Calculated properties

Task: estimate the r2SCAN on r2SCAN+rVV10 geometries result for an O atom (in C2H6InO3; bonded to 2 O) of the adsorbed product of the step O-InMe2* + O3 → O-InMe(CH2-OOOH)* (earlier: InMe3 binds at O-H and loses Me as CH4) on hydroxylated α-cristobalite SiO2(101) (single silanols, 4.9 OH/nm²) (surface concentration Γ = 0.61 nm⁻²) (remark: the product may have lower forms; less sure, as electrons probably drifted into a level that the hole pulls down).
Answer: Bader charge of O (with the core hole, counting its charge) -0.02 e and adsorbate's gain of Bader electrons with the core hole (which overstates the charge transfer) 0.14

Q: What does r2SCAN on r2SCAN+rVV10 geometries give for a surface O atom (bonded to 4 Mg, and to Si of the adsorbate; 0.6 Å above the adsorbate-free surface's top heavy atom) beside intact adsorbed Si2Cl6 on clean MgO(100) surface (surface concentration Γ = 0.71 nm⁻²) (remark: a bond of the surface opens)?
A: The Bader charge of O (ground state) is -1.67 e and the Bader charge of O (with the core hole, counting its charge) is -0.98 e.

Q: What does r2SCAN on r2SCAN+rVV10 geometries give for a surface O atom (bonded to H and Ga, and to Hf of the adsorbate; 0.3 Å below the adsorbate-free surface's top heavy atom) beside the adsorbed product of the step O-H* + Hf(NMe2)4 → O-Hf(NMe2)3* + HNMe2 on (010)-oriented β-Ga2O3 with a hydroxylated surface (terminal OH: 5.8 × 10¹⁴ cm⁻², bridging OH: 5.8 × 10¹⁴ cm⁻²) (surface concentration Γ = 0.73 nm⁻²) (remark: the product may have lower forms)?
A: The Bader charge of O (ground state) is -1.29 e and the Bader charge of O (with the core hole, counting its charge) is -0.82 e.

Q: What does r2SCAN meta-GGA give for substitutional antimony on the lanthanum site (Sb_La) in hexagonal La2O3 (defect charge -2, O site with CN = 4, host d(O–La) = 2.37–2.45 Å)?
A: The Bader charge of O (one atom 0.9 Å from the defect's centre) is -1.36 e, the Bader charge of O (one atom 2.6 Å from the defect's centre) is -1.37 e, the Bader charge of La (one atom 2.6 Å from the defect's centre) is 2.03 e, the Bader charge of La (one atom 2.9 Å from the defect's centre) is 2.07 e, the Bader charge of La (one atom 3.0 Å from the defect's centre) is 2.08 e and the Bader charge of O (one atom 3.2 Å from the defect's centre) is -1.40 e.

Q: What does r2SCAN meta-GGA give for Al on Hf's site next to Al on Hf's site in monoclinic HfO2 in P21/c (charge -2, atom: O with 1 Al at 1.92 Å and 2 Hf at 2.11 to 2.15 Å, 1.9 Å from the defect)?
A: The Bader charge of O (ground state) is -1.43 e and the change in the Bader charge of O (from the perfect crystal) is -0.08 e.

Q: What does r2SCAN on r2SCAN+rVV10 geometries give for an O atom (bonded to C and Hf; accepting an H bond from O; one of 4 alike) of intact adsorbed Hf(OMe)4 on TiN(111), with a full layer of O in the places of the next N, and H on one O in three (coverage 1.08 per nm²) (remark: an idealized termination; the hole is probably overscreened in this small cell)?
A: The Bader charge of O (with the core hole, counting its charge) is -0.71 e and the adsorbate's gain of Bader electrons with the core hole (which overstates the charge transfer) is 0.39.

Q: What does r2SCAN on r2SCAN+rVV10 geometries give for an O atom (in C5MoO5; bonded to C; one of 5 alike) of reacted Mo(CO)6 (split into C5MoO5 (on Al and Ni) and CO (on Ni)) on clean NiAl(110) surface (surface concentration Γ = 1.08 nm⁻²) (remark: other products may be lower)?
A: The Bader charge of O (ground state) is -1.14 e, the Bader charge of O (with the core hole, counting its charge) is -0.73 e, the adsorbate's gain of Bader electrons with the core hole (which overstates the charge transfer) is 0.83 and the range of the initial-state O 1s shifts over the like atoms (highest less lowest) is 0.17 eV.

Task: estimate the r2SCAN on r2SCAN+rVV10 geometries result for a surface O atom (bonded to Ga, and to C of the adsorbate; 0.3 Å above the adsorbate-free surface's top heavy atom) beside intact adsorbed C2H4 on pristine am-InGaZnO4 surface (surface concentration Γ = 0.86 nm⁻²) (remark: one small patch, and a learned potential made the glass; a bond of the surface opens).
Answer: Bader charge of O (ground state) -1.19 e and Bader charge of O (with the core hole, counting its charge) -0.68 e